MnTaO$_{4}$ (I4$_{1}$md, #109); r²SCAN; formation energy: -2.7 eV per atom
Mg$_{3}$SiTe (P4/nmm, #129); r2SCAN+rVV10; formation energy: -0.5 eV per atom
potassium triiodide (P4/mmm, #123); r²SCAN; formation energy: -0.8 eV per atom; vs experimental value: KI3 (phase not stated): formation enthalpy -76.6 kcal/mol (298 K)
CsHoS$_{2}$ (P6$_{3}$/mmc, #194); r2SCAN+rVV10; formation energy: -2.2 eV per atom
Cs2PaF7 (Pmmn); r²SCAN; formation energy: -3.7 eV per atom
YGaTeO$_{6}$ (P$\bar{3}$1c, #163); r²SCAN; formation energy: -2.2 eV per atom
Li$_{5}$Cr$_{2}$O$_{7}$ (C2/c, #15); r2SCAN+U+rVV10; formation energy: -2.2 eV per atom
KAcF4 (P4/mmm); r²SCAN; formation energy: -4.0 eV per atom
ScSb$_{2}$S$_{4}$I (P2$_{1}$/m, #11); r2SCAN+rVV10; formation energy: -0.9 eV per atom
U$_{3}$BC$_{2}$ (C2/m, #12); r²SCAN; formation energy: -0.3 eV per atom
RbMo3O8 (P-3m1); r²SCAN; formation energy: -2.1 eV per atom
CrAsO4 (Imma); r2SCAN+U; formation energy: -1.8 eV per atom; vs experimental value: CrAsO4 (phase not stated): formation enthalpy -1062.1 kJ/mol, or -1.8347 eV/atom (298.15 K)
tellurium dioxide (P6$_{2}$, #171); r²SCAN; formation energy: -1.0 eV per atom; vs experimental value: TeO2 (P41212): formation enthalpy -322.6 kJ/mol (298 K)
Nd2O2Te (I4/mmm); GGA-PBE; formation energy: -2.8 eV per atom
zinc blende beryllium polonide; r2SCAN+rVV10; formation energy: -0.1 eV per atom
Li2Pd2Sn (P-3m1); r²SCAN; formation energy: -0.4 eV per atom